Computed values

La2Ag2Al in Immm by SevenNet-0 (machine-learned potential) (remark: without LO-TO splitting) => highest Γ-point phonon frequency 194 cm⁻¹
Ni2AgZn in P4/mmm by vdW-DF3-opt2 => density of states within about 0.2 eV of the Fermi energy 0.442 states/eV per atom, mean Fermi speed 4.818 10⁵ m/s
SnGeSi in P-3m1 by HSEsol+SOC => volume 25.0 Å³ per atom
NbNiIrPt in Pmmm by PBEsol+SOC => density of states within about 0.2 eV of the Fermi energy 0.393 states/eV per atom
VInF3 in Pm-3m, -3% biaxial strain in the (111) plane by WC => volume 14.0 Å³ per atom
PtBiTe in Pmn21, +2.4% [001] uniaxial strain by MVS => density of states within about 0.2 eV of the Fermi energy 0.539 states/eV per atom
Cd2Hg4STe5 in P3m1 by SOGGA => lowest optical-branch frequency at the BZ center (negative for an imaginary mode) 14.82 cm⁻¹
In2GaP2As in I-4m2, biaxially strained by +1.5% in the (001) plane by BEEF-vdW => E(ε) − E(0) 2.943 meV per atom, avg. in-plane stress (+ = tension) 1.228 GPa